GeO₂(2 2 1) surface [Pa-3]
functional: r2SCAN
surface energy: 1.07 J/m2

BeAl2Se4 [Pmn21]
functional: DD-r²SCANH with spin-orbit coupling
computed band gap: 3.97 eV